HSE06+D3(BJ) gives TaPtS2Se2 (P2/m, no. 10) (under 8 GPa) a density of states within about 0.2 eV of the Fermi level of 0.382 states/eV per atom.

SOGGA gives Ta4FeP (P4/mcc, no. 124) ((001) plane strained biaxially by +1.2%) a density of states within about 0.4 eV of the Fermi level of 0.855 states/eV per atom.

HSE06+BSE gives CaOF (C2/m, no. 12) a binding energy of the lowest direct exciton of 3.493 eV and a refractive index at 589 nm with excitons of 1.681.

PBEsol gives Pd2Pt2Ni7 (C2/m, no. 12) a volume of 12.1 Å³/atom.

GFN1-xTB (tight binding) gives TiSSe (I212121, no. 24) (+1% uniaxial strain parallel to [010]) (remark: doubtful: it relaxed to a cell whose proportions differ from the given one's by over 8%) a hole mass (harmonic mean over directions) of 3.224 m_e, an energy relative to the unstrained cell of 0.091 meV/atom and a uniaxial stress, positive in tension of 0.119 GPa.

In the lab, Bi2O3 (β, tetragonal, P-421c) shows a band gap of 2.58 eV. OFR2 predicts that ε-bismuth oxide has a calculated smallest direct gap of 2.368 eV.

LDA gives In3AlP2Sb2 (P3m1) a reflectance at 589 nm of 42.03 %, a refractive index at 589 nm of 4.400, an extinction coefficient at 589 nm of 1.097, a refractive index at 193 nm of 0.858 and an extinction coefficient at 193 nm of 2.270.

PBEsol predicts that CaAgGa3 (I4mm, no. 107) has a density of states within about 0.2 eV of the Fermi level of 0.347 states/eV per atom.